DFT results

amorphous In-Ga oxide (In:Ga = 2:1), O atom (bonded to 4 In at 2.05 to 2.32 Å), defect-free, quenched sample 6; HSE06 on r²SCAN geometries (remark: such values missed their lab check; a learned potential made the glass); quadrupole coupling C_Q of ¹⁷O: 2.11 MHz
amorphous gallium-zinc oxide (2:1 Ga:Zn), O atom (bonded to 3 Ga at 1.86 to 2.04 Å), no defects, quench #7; DFT (r2SCAN) (remark: such values missed their lab check; a learned potential made the glass); quadrupole coupling C_Q of ¹⁷O: 5.88 MHz; field-gradient asymmetry η: 0.70
amorphous In-Ga-Zn-O (In:Ga:Zn = 1:4:1), O atom (bonded to 1 In and 2 Ga; 3.22 Å from the defect) at an O vacancy (charge 0; the missing O was bonded to 3 In and 1 Ga; nearest metals Ga at 1.6 Å, In at 1.8 Å, In at 2.6 Å, In at 2.7 Å and Ga at 3.2 Å); LAK on r²SCAN geometries (remark: such values missed their lab check; a learned potential made the glass); quadrupole coupling C_Q of ¹⁷O: 3.54 MHz
amorphous In-Ga-Zn-O (In:Ga:Zn = 1:3:2), O atom (bonded to 2 Ga and 1 Zn; 3.10 Å from the defect) at an O vacancy with one H 3.9 Å away (charge -1; as H on metal; the missing O was bonded to 2 Ga and 1 Zn; the metals nearest to the vacant site are Zn at 1.2 Å, Ga at 1.8 Å, Ga at 2.2 Å, Zn at 3.1 Å and Zn at 3.6 Å); LAK on r²SCAN geometries (remark: such values missed their lab check; a learned potential made the glass; metals trap two of the electrons, and in HSE06 such forms are almost never as stable as charge +1; includes a lasting rearrangement of the glass); quadrupole coupling C_Q of ¹⁷O: 3.68 MHz
amorphous indium-gallium oxide (1:2 In:Ga), O atom (bonded to 3 Ga; 3.14 Å from the defect) at interstitial H (charge +1; as a hydroxyl; nearest metals Ga at 2.5 Å, In at 2.6 Å, Ga at 2.7 Å, Ga at 2.8 Å and In at 3.2 Å); LAK on r²SCAN geometries (remark: such values missed their lab check; a learned potential made the glass); quadrupole coupling C_Q of ¹⁷O: 5.07 MHz
amorphous In-Ga-Zn oxide (In:Ga:Zn = 2:3:1), O atom (bonded to 1 In and 2 Ga at 1.83 to 2.18 Å) (the higher in coupling of 2 such), defect-free, quenched sample 7; HSE06 on r²SCAN geometries (remark: such values missed their lab check; a learned potential made the glass); quadrupole coupling C_Q of ¹⁷O: 4.08 MHz
amorphous Ga2O3 (a-Ga2O3), O atom (bonded to 3 Ga at 1.86 to 2.01 Å), no defects, quench #5; DFT (r2SCAN) (remark: such values missed their lab check; a learned potential made the glass); quadrupole coupling C_Q of ¹⁷O: 6.97 MHz; field-gradient asymmetry η: 0.16
amorphous In-Ga oxide (In:Ga = 1:5), O atom (bonded to 3 Ga at 1.80 to 2.04 Å), defect-free, quenched sample 7; HSE06 on r²SCAN geometries (remark: such values missed their lab check; a learned potential made the glass); quadrupole coupling C_Q of ¹⁷O: 5.80 MHz
amorphous In-Ga-Zn oxide (In:Ga:Zn = 3:1:1), O atom (bonded to 2 In and 1 Zn; to 3 In and 1 Zn without the defect; 2.18 Å from the defect) at an O vacancy holding one H (charge +1; as H on metal; the missing O was bonded to 2 In and 2 Zn; nearest metals Zn at 1.9 Å, Zn at 1.9 Å, In at 2.1 Å, In at 2.5 Å and Zn at 3.7 Å); HSE06 on r²SCAN geometries (remark: such values missed their lab check; a learned potential made the glass; the sign means little, as η is near 1); quadrupole coupling C_Q of ¹⁷O: 4.62 MHz
low-density amorphous structure of InGaZnO4 at 5.24 grams per cubic centimetre, O atom (bonded to 2 Ga and 1 Zn; to 2 Ga and 2 Zn without the defect; 2.87 Å from the defect) at interstitial H (charge +1; as a hydroxyl; nearest metals Zn at 2.5 Å, In at 2.7 Å, Zn at 3.0 Å, Zn at 3.1 Å and Ga at 3.4 Å); LAK on r²SCAN geometries (remark: such values missed their lab check; a learned potential made the glass; includes a lasting rearrangement of the glass); quadrupole coupling C_Q of ¹⁷O: 4.63 MHz
amorphous In-Ga-Zn-O (In:Ga:Zn = 4:2:3), O atom (bonded to 2 Ga and 2 Zn; to 1 In, 2 Ga and 1 Zn without the defect; 3.34 Å from the defect) at an O vacancy with one H 2.7 Å away (charge -1; as H on metal; the missing O was bonded to 1 In, 1 Ga and 1 Zn; the metals nearest to the vacant site are Zn at 1.8 Å, In at 1.8 Å, In at 2.8 Å, In at 2.9 Å and Ga at 3.1 Å); DFT (r2SCAN) (remark: such values missed their lab check; a learned potential made the glass; metals trap two of the electrons, and in HSE06 such forms are almost never as stable as charge +1); quadrupole coupling C_Q of ¹⁷O: -2.43 MHz; field-gradient asymmetry η: 0.45
amorphous indium-zinc oxide (2:1 In:Zn), O atom (bonded to 3 In and 1 Zn; 3.60 Å from the defect) at interstitial H (charge +1; as a hydroxyl; nearest metals Zn at 2.5 Å, In at 2.6 Å, In at 2.7 Å, In at 3.1 Å and Zn at 3.1 Å); LAK on r²SCAN geometries (remark: such values missed their lab check; a learned potential made the glass; includes a lasting rearrangement of the glass); quadrupole coupling C_Q of ¹⁷O: 2.22 MHz
amorphous gallium-zinc oxide (5:1 Ga:Zn), O atom (bonded to 3 Ga; 2.93 Å from the defect) at an O vacancy (charge +2; the missing O was bonded to 3 Ga; nearest metals Ga at 1.9 Å, Ga at 2.2 Å, Ga at 2.3 Å, Ga at 3.0 Å and Ga at 3.5 Å); LAK on r²SCAN geometries (remark: such values missed their lab check; a learned potential made the glass); quadrupole coupling C_Q of ¹⁷O: 4.72 MHz
amorphous indium-zinc oxide (5:1 In:Zn), O atom (bonded to 3 In and 1 Zn; 3.93 Å from the defect) at interstitial H (charge -1; as H on metal; nearest metals In at 1.9 Å, In at 2.0 Å, In at 2.9 Å, Zn at 3.1 Å and Zn at 3.4 Å); HSE06 on r²SCAN geometries (remark: such values missed their lab check; a learned potential made the glass; usually not the lowest form at this charge); quadrupole coupling C_Q of ¹⁷O: -2.63 MHz
amorphous In-Ga-Zn-O (In:Ga:Zn = 5:1:3), O atom (bonded to 3 In and 1 Zn; 2.76 Å from the defect) at an O vacancy with one H 2.5 Å away (charge -1; as H on metal; the missing O was bonded to 3 In and 1 Zn; the metals nearest to the vacant site are In at 1.6 Å, In at 1.8 Å, Zn at 2.7 Å, In at 2.7 Å and In at 3.3 Å); HSE06 on r²SCAN geometries (remark: such values missed their lab check; a learned potential made the glass; metals trap two of the electrons, and in HSE06 such forms are almost never as stable as charge +1); quadrupole coupling C_Q of ¹⁷O: 2.74 MHz
amorphous indium-zinc oxide (1:3 In:Zn), O atom (bonded to 2 In and 2 Zn; 3.39 Å from the defect) at an O vacancy with one H 3.5 Å away (charge -1; as H on metal; the missing O was bonded to 1 In and 3 Zn; the metals nearest to the vacant site are Zn at 1.5 Å, Zn at 2.0 Å, Zn at 2.1 Å, In at 2.1 Å and In at 3.5 Å); HSE06 on r²SCAN geometries (remark: such values missed their lab check; a learned potential made the glass; it may ionize in a larger cell; metals trap two of the electrons, and in HSE06 such forms are almost never as stable as charge +1); quadrupole coupling C_Q of ¹⁷O: -2.22 MHz
amorphous indium-zinc oxide (1:1 In:Zn), O atom (of a hydroxyl; neighbours In at 2.11 Å (which has 5 O), In at 2.28 Å (5 O), In at 2.36 Å (5 O); H at 1.009 Å; 1.01 Å from the defect) at an O vacancy holding two H (charge +2; as one H on metal and a hydroxyl; the missing O was bonded to 3 In; nearest metals In at 1.9 Å, In at 2.3 Å, In at 2.7 Å, Zn at 3.3 Å and Zn at 3.4 Å); LAK on r²SCAN geometries (remark: such values missed their lab check; a learned potential made the glass; includes a lasting rearrangement of the glass; the sign means little, as η is near 1); quadrupole coupling C_Q of ¹⁷O: -3.97 MHz; field-gradient asymmetry η: 0.98
amorphous In-Ga-Zn-O (In:Ga:Zn = 4:1:1), O atom (bonded to 1 In, 1 Ga and 1 Zn at 1.88 to 2.12 Å), no defects, quench #7; DFT (r2SCAN) (remark: such values missed their lab check; a learned potential made the glass); quadrupole coupling C_Q of ¹⁷O: 3.37 MHz; field-gradient asymmetry η: 0.25
amorphous In-Ga-Zn-O (In:Ga:Zn = 5:1:6), O atom (bonded to 1 In and 3 Zn; 2.73 Å from the defect) at an O vacancy holding two H (charge 0; as two H on metals; the missing O was bonded to 4 Zn; nearest metals Zn at 1.9 Å, Zn at 1.9 Å, Zn at 1.9 Å, Zn at 2.2 Å and Ga at 3.5 Å); DFT (r2SCAN) (remark: such values missed their lab check; a learned potential made the glass; the sign means little, as η is near 1); quadrupole coupling C_Q of ¹⁷O: -2.52 MHz; field-gradient asymmetry η: 0.92
amorphous In-Ga-Zn-O (In:Ga:Zn = 2:1:2), O atom (bonded to 2 In and 1 Zn; 3.73 Å from the defect) at interstitial H (charge -1; as a hydroxyl; nearest metals In at 2.6 Å, Zn at 2.6 Å, Zn at 2.6 Å, In at 2.7 Å and In at 2.8 Å); LAK on r²SCAN geometries (remark: such values missed their lab check; a learned potential made the glass; it may ionize in a larger cell; metals trap two of the electrons, and in HSE06 such forms are almost never as stable as charge +1); quadrupole coupling C_Q of ¹⁷O: 2.78 MHz
amorphous indium-zinc oxide (1:2 In:Zn), O atom (bonded to 1 In and 3 Zn; 4.00 Å from the defect) at interstitial H (charge +1; as a hydroxyl; nearest metals Zn at 2.4 Å, Zn at 2.5 Å, In at 2.7 Å, In at 2.7 Å and Zn at 3.0 Å); DFT (r2SCAN) (remark: such values missed their lab check; a learned potential made the glass); quadrupole coupling C_Q of ¹⁷O: -1.42 MHz; field-gradient asymmetry η: 0.68
amorphous In-Ga-Zn-O (In:Ga:Zn = 3:2:1), O atom (bonded to 2 In, 1 Ga and 1 Zn; 2.96 Å from the defect) at interstitial H (charge -1; as H on metal; nearest metals Ga at 1.6 Å, Ga at 2.9 Å, In at 3.0 Å, Zn at 3.5 Å and Ga at 3.5 Å); HSE06 on r²SCAN geometries (remark: such values missed their lab check; a learned potential made the glass; usually not the lowest form at this charge); quadrupole coupling C_Q of ¹⁷O: -1.97 MHz
amorphous gallium-zinc oxide (1:5 Ga:Zn), O atom (neighbours Ga at 1.84 Å (which has 4 O), Zn at 1.90 Å (3 O), Zn at 1.95 Å (4 O); 2.86 Å from the defect) at an O vacancy (charge 0; the missing O was bonded to 4 Zn; nearest metals Zn at 1.6 Å, Zn at 1.7 Å, Zn at 1.7 Å, Zn at 2.0 Å and Zn at 3.1 Å); DFT (r2SCAN) (remark: such values missed their lab check; a learned potential made the glass); quadrupole coupling C_Q of ¹⁷O: 3.47 MHz; field-gradient asymmetry η: 0.79
amorphous indium-gallium oxide (1:1 In:Ga), O atom (bonded to 2 In and 1 Ga at 1.82 to 2.09 Å), no defects, quench #8; DFT (r2SCAN) (remark: such values missed their lab check; a learned potential made the glass); quadrupole coupling C_Q of ¹⁷O: 4.89 MHz; field-gradient asymmetry η: 0.75